DFT results

compound; symmetry; case; method; remark; result
Y2Si3O3N4; P-421m; (101) surface; DFT (r2SCAN); -; VBM depth below vacuum 4.7 eV
BaMg40Zn7N32; Imm2; (110) surface; DFT (r2SCAN); may be polar; specific surface energy 1.4 J m-2
scandium rhodium silicide (Sc5Rh4Si10); No. 127; -; DFT (r2SCAN); -; "ρ 4.95 g/cm³; energy above the convex hull of competing phases 32 meV atom⁻¹; cohesive energy E_c 5.52 eV per atom; total DOS at the Fermi energy 0.39 per eV per atom"
Hg7Tl2; P-31m; -; r2SCAN+rVV10; -; "ρ 12.86 g/cm³; energy above the convex hull of competing phases 7 meV atom⁻¹; cohesive energy E_c 1.13 eV per atom; total DOS at the Fermi energy 0.27 per eV per atom"
Sb(PO4)(OH); No. 2; (01-1) surface plane; DFT (r2SCAN); -; H adsorption energy at an anion site -0.23 eV
calcium bismuth telluride (CaBi2Te4); No. 166; -; r2SCAN+rVV10; -; bulk modulus K 31 GPa
SbTe2; No. 12; -; optB86b-vdW; with spin-orbit coupling; energy above the convex hull of competing phases 41 meV atom⁻¹
intermetallic Er2Zr3Sn4 (10-11); No. 193; -; DFT (r2SCAN); -; specific surface energy 1.2 J m-2
Th2CN (110); No. 123; -; DFT (r2SCAN); -; workfunction 1.8 eV
calcium niobium oxide (CaNb2O6); No. 14; (012) surface plane; DFT (r2SCAN); -; VBM depth below vacuum 6.4 eV
ScTe; P63/mmc; -; DFT-PBEsol; -; E_f -1.2 eV per atom
cesium palladium selenide (Cs2Pd3Se4); No. 69; -; G0W0@r2SCAN (with r2SCAN's spin-orbit coupling added); -; "calculated spin-orbit-corrected G0W0 minimum direct gap 2.07 eV; calculated difference between the direct and fundamental band gaps (G0W0+SOC) 0.10 eV"
strontium niobium vanadium oxide (Sr24Nb15VO64); No. 160; -; hybrid DFT (HSE06); -; calculated electronic band gap E_g with SOC included 5.61 eV
HfTa3C2; P-3m1; (20-21) surface; DFT (r2SCAN); -; specific surface energy 2.5 J m-2
calcium zinc oxide (CaZn4O5); No. 156; -; DD-RSH-CAM with spin-orbit coupling; -; calculated band gap E_g 3.4 eV
SnHPO3; No. 14; -; r2SCAN+rVV10; -; "ρ 3.90 g/cm³; energy above the convex hull of competing phases 9 meV atom⁻¹; cohesive energy E_c 4.65 eV per atom"
samarium thorium nitride (Sm3ThN4); No. 65; (010) surface plane; RPBE; -; RPBE molecular adsorption energy of N2 -0.15 eV
HfPt2; Cmcm; -; r2SCAN+rVV10; -; magnetic moment per atom 0.0 μ_B/atom
Zn2InSbO6; R3; -; hybrid DFT (HSE06); -; "calculated minimum direct energy gap 3.15 eV; calculated electronic band gap E_g with SOC included 3.14 eV"
VBe7Sn8Sb16; P1; -; DFT (r2SCAN); -; "shear modulus μ 29 GPa; Young's modulus 72 GPa"
scandium aluminum nitride (Sc4AlN3); No. 194; (10-12) surface plane; DFT (r2SCAN); -; specific surface energy 1.7 J m-2
copper tantalum oxide (Cu2Ta4O11); No. 15; -; DFT (r2SCAN); -; "ρ 8.18 g/cm³; energy above the convex hull of competing phases 34 meV atom⁻¹; cohesive energy E_c 6.77 eV per atom"
B2 CoSi; -; -; DFT (r2SCAN); -; "shear modulus μ 93 GPa; Young's modulus 243 GPa"
magnesium hafnium nitride (MgHf3N); No. 63; -; hybrid DFT (HSE06); -; calculated band gap E_g 0.0 eV
yttrium aluminum nitride (YAlN2); No. 33; -; hybrid DFT (HSE06); -; HSE06 minimum same-k energy spacing from the lowest conduction band to the next near the conduction band minimum (up to 5 eV) 0.54 eV
intermetallic MnCo5Ga2 (001); No. 123; -; DFT (r2SCAN); -; specific surface energy 2.2 J m-2
Li2CaAg; Pnna; (101) surface; DFT (r2SCAN); -; workfunction 2.8 eV
copper zinc tin sulfide (Cu2ZnSnS4); No. 7; -; hybrid DFT (HSE06); -; "calculated minimum direct energy gap 1.36 eV; calculated electronic band gap E_g with SOC included 1.36 eV"
Nb4SiC3 MAX phase; -; neutral Si vacancy defect (Vac_Si); DFT (r2SCAN); -; ΔM_tot per vacancy 0.00 μB
cesium iodide (CsI2); No. 139; -; r2SCAN+rVV10; -; "shear modulus μ 5 GPa; Young's modulus 12 GPa"
Ba4NiRe2O12; R3m; -; DFT (r2SCAN); -; "shear modulus μ 43 GPa; Young's modulus 113 GPa"
silver indium molybdenum oxide (AgInMo2O8); No. 13; elements: metals; hybrid DFT (HSE06); -; minimum anti-site pair energy 1.32 eV